[HSE06 with spin-orbit coupling] AuSbSe (Pca2_1): HSE06 band-gap energy (SOC included) = 0.46 eV, HSE06 spin splitting at the valence band maximum = 150 meV, HSE06 spin splitting at the conduction band minimum = 102 meV, valence-band-edge valley splitting calculated with HSE06 = 150 meV, difference between the minimum direct gap and the fundamental gap (HSE06+SOC) = 0.12 eV